transition-state theory with Eckart tunneling on CCSD(T)//ωB97X-D3(BJ) run on gas-phase reaction GaF3 + CH3SH → Ga(CH3S)F2 + HF (remark: the same calculation in ωB97M-V missed its lab check on rates; overstated, as the saddle lies below the reactants; its basis overbinds saddles with such heavy atoms, so the barrier is probably too low) finished: log₁₀ of the rate coefficient in cm³ molecule⁻¹ s⁻¹ at 100 °C in the high-pressure limit = -9.6, log₁₀ of the rate coefficient in cm³ molecule⁻¹ s⁻¹ at 200 °C in the high-pressure limit = -10.1, log₁₀ of the rate coefficient in cm³ molecule⁻¹ s⁻¹ at 300 °C in the high-pressure limit = -10.6, log₁₀ of the rate coefficient in cm³ molecule⁻¹ s⁻¹ at 400 °C in the high-pressure limit = -11.0
DD-PBE0 on HSE06 geometries run on 4H-silicon carbide, As_Si-F_C complex, 4H polytype, charge +1, spin 1/2, on the hexagonal site of Si and the quasi-cubic site of C, about C1 symmetry, nucleus: F with 2 Si at 1.77 Å, part of the defect, 2.59 Å from the atom with the most spin finished: isotropic part of the fluorine-19 hyperfine coupling = 396 MHz, anisotropic hf coupling A_aniso of ¹⁹F (A∥ = A_iso + 2A_aniso) = 36.2 MHz, Voronoi spin population of the atom = 0.066 electrons
r2SCAN-D4//ωB97X-D3(BJ) run on gas-phase protolysis Co(Me-amd)2 + N2H4 → Co(Me-amd)(NH2NH) + HMe-amd, HMe-amd: N,N'-dimethylacetamidine, Me-amd: N,N'-dimethylacetamidinate (remark: the same calculation in ωB97M-V missed its lab check on transition metals' reaction enthalpies; a ground state's spin is unsure) finished: ΔH of reaction at 298 K = 66.3 kJ mol⁻¹
transition-state theory on r2SCAN+rVV10 run on single Pd adatom on the Mo(211) surface (remark: this method missed its lab check on barriers; the program warned about an electronic state; the slab's magnetism may be an artefact; the prefactor is assumed, and may be tenfold off) finished: adatom-surface atom exchange rate per path at 25 °C = 2.2e-17 s⁻¹, adatom-surface atom exchange rate per path at 100 °C = 1.4e-11 s⁻¹, adatom-surface atom exchange rate per path at 250 °C = 5.5e-05 s⁻¹, adatom-surface atom exchange rate per path at 400 °C = 0.25 s⁻¹
r2SCAN meta-GGA run on excess nitrogen atom in a-Al60Ti40, in one cell, at the most stable site, with nearby atoms Ti 1.98, Ti 2.00, Al 2.10, Ti 2.10, Ti 2.15, Ti 2.18 Å away (remark: a learned potential made the glass) finished: N net atomic charge (Bader partitioning) = -2.02 e, estimated nitrogen partial volume v_N = 2.6 Å3, ΔM_tot upon adding one N atom = 1.04 Bohr magnetons, maximum host-atom displacement (Ti atom) = 0.29 Å
DD-r2SCAN run on wurtzite aluminum nitride (space group #186), Si_Al-V_Al complex, spin magnetic moments of 1 and 0 μB in charge states -1 and -2, respectively, metastable in charge state -1 (remark: such values missed their lab check) finished: photoluminescence linewidth at 0 K for recombination of a conduction-band electron with the defect in charge state -1 = 0.59 eV, emission FWHM at 0 K for hole capture in charge state -2 = 0.52 eV
r2SCAN on r2SCAN+rVV10 geometries run on bare, unpassivated (110) InP, reacted InMe3 (split into C2H6In (on In and P) and CH3 (on P)), coverage = 0.68/nm2 (remark: other products may be lower) finished: ΔE_vac (adsorbate-covered minus adsorbate-free surface) = -0.23 eV
r2SCAN+rVV10 run on HfF4(-111), reaction Hf* + 4 F* + 2 Hhfac(g) → Hf vacancy + HfF2(hfac)2(g) + 2 HF(g) at a top Hf atom (originally bonded to 6 F), 1.78 nm² cell (remark: this method missed its lab check on which materials etch) finished: overall reaction energy per atom removed = 2.43 eV
r2SCAN meta-GGA run on InSb (F-43m) at a substitutional C doping level of 2.3×10²⁰ cm⁻³ (Sb-site dopant fraction x = 1.56%), periodically repeated neutral impurity, at the pure host's r2SCAN+rVV10 lattice constants, SOC not included (remark: the same calculation in HSE06 missed its lab check) finished: ΔEBM (pristine host, rigid-band model, equal hole density) = 0.257 eV, m_opt (pristine host, rigid-band model, equal hole density) = 0.364 m₀, unscreened plasma energy of the undoped host in the rigid-band approximation at the same hole concentration = 0.924 eV
r2SCAN meta-GGA run on C11b MoSi2(110)/TaN(111)/C11b MoSi2(110) junction with 7 atomic layers of N-terminated rock-salt TaN, layers given from bottom to top, coincidence supercell of 3:7:3 surface cells, strain ≤ 3.3%, close-packed directions rotated by 19° then 19° from one crystal to the next (remark: an idealized interface; a layer is distorted or partly rebuilt) finished: vertical distance between the facing atomic planes of TaN and the MoSi2 below it = 2.95 Å, nearest-neighbour Si–N spacing (minimum) between the underlying MoSi2 and the TaN = 2.58 Å, nearest-neighbour Mo–N spacing (minimum) between the underlying MoSi2 and the TaN = 3.46 Å
PBE0-D3(BJ) on r2SCAN+rVV10 geometries run on As2Se3 glass, one HF molecule, lowest-energy interstitial site of one cell, centre 2.92 Å from the nearest pristine host atom, shortest contact with the host H···Se 2.23 Å (remark: not checked against measurements; a learned potential made the glass) finished: gas insertion energy E_ins (w.r.t. the free gas, negative for binding) = -0.47 eV
RPBE run on substitutional Ru_Sc at the coincidence boundary between Al3Sc (111) and N-terminated wz-AlN (000-1), areal solute density 1/1.16 nm⁻², commensurate 4:13 surface cells, θ = 13.9°, ε(AlN) = 3.2%, 3.2% (remark: the same calculation in r2SCAN missed its lab check; an idealized interface, with no sites tried inside the AlN; the fracture surfaces are metastable; the conductor would break within itself first) finished: Rice-Wang ΔW_sep per solute, solute retained on the cleaved Al3Sc surface (< 0 embrittling) = -0.33 eV
rev-vdW-DF2 on r2SCAN+rVV10 geometries run on single Cl atom interacting with a perfect free-standing monolayer of 1H-WSe2 (remark: barely checked against measurements) finished: E_ads at the preferred site (vs. isolated atom, > 0 if bound) = 1.16 eV, energy relative to ½ Cl2, at its deepest site = 0.26 eV
GGA-PBEsol run on Ir(111) (clean), band of the C-C stretch of CH bonded to two C and Ir (mixed with the bend of CH bonded to two C and Ir; skeletal bend at Ir bonded to two C and 9 Ir; the lower in wavenumber of 2 such; one mode per cell) at the reacting site before the step C5H5* + H* → CpH (earlier: CpH dissociates at a bond to H), computational cell 1.0 nm² in area (remark: such values missed their lab check in r2SCAN+rVV10) finished: harmonic vibrational frequency = 970 cm-1
DD-PBE0 on HSE06 geometries run on BN (boron nitride) (space group #216), O_N-S_N complex, charge +1, spin 1/2, about Cs symmetry, nucleus: N with 4 B at 1.53 to 1.58 Å, 4.0 Å from the atom with the most spin (remark: this charge is never the stable one; the sign means little, as η is near 1) finished: CQ(¹⁴N) = -0.43 MHz
r2SCAN+rVV10 run on NaCl-type GaN with 25% Zn and 25% Sn substitution on the cation sublattice, relaxed lattice parameters and positions (zero stress), one Ga24Zn12Sn12N48 SQS, no configurational averaging finished: effective coordination number of nitrogen = 5.5, mean bond length around N = 2.149 Å